Simulation summary

[WC] hexagonal Au2Nb [P6/mmm], (10-10) surface, 8.0 Å film: density of states within about 0.2 eV of the Fermi energy = 0.930 states/eV per atom
[DFT-r2SCAN] tetragonal Rh2Ta [I41/amd]: cell volume per atom = 14.9 A^3/atom
[DFT-HSE06] SrNb5O8 [P4/m], neutral O vacancy (site 1 of 2), 28-atom cell, from the pure elements (remark: doubtful: it includes the strain energy of another functional's geometry): energy of formation = 6.38 eV
[DFT-HSE06] hexagonal Au5Ta [P-62m], (10-10) surface, 12.8 Å film: WF = 5.20 eV
[DFT-HSE06] rhombohedral Ag2Cu7 [R-3], Au_Cu center (next to 6 Ag and 6 Cu), 1 in 28: density of states within about 0.4 eV of the Fermi energy = 0.230 states/eV per atom
[DFT-r2SCAN] triclinic Ag4Au7Pd [P-1], V_Au[0] center (site 3 of 4), 24-atom cell: mean outward NN displacement Δr around the defect = -0.038 Å, largest displacement of a host atom = 0.080 Å
[rVV10] rhombohedral AlSiTe [R-3m], 2D form, 1 layer: electron affinity (EA) = 3.53 eV
[OFR2] rhombohedral Rh3Sn4 [R-3m], Ag_Rh center (next to 2 Rh and 6 Sn), 1 in 12 (remark: doubtful: it includes the strain energy of another functional's geometry): substitution energy E_sub = 0.66 eV
[HSE06+D3(BJ)] HfZr3S8 [Cm] (remark: doubtful: it includes the strain energy of another functional's geometry): ΔE_mix vs. P63mc ZrS2 and P63mc HfS2 = 0.615 meV per atom
[DFT-r2SCAN] tetragonal PdPt14Ru [P4/mmm]: density of states within about 0.4 eV of the Fermi energy = 1.420 states/eV per atom
[SevenNet-0 (machine-learned potential)] monoclinic CdHgSe2 [Cm], (010) surface, 10.8 Å film: specific surface energy = 0.19 J/m2
[HSE06+D3(BJ)] hexagonal NbTe2 [P63/mmc], 2D form, 2 layers: computed electronic band gap = 0.00 eV [expt.: bulk NbTe2 (phase not stated): band gap 0 eV (metallic, no gap)]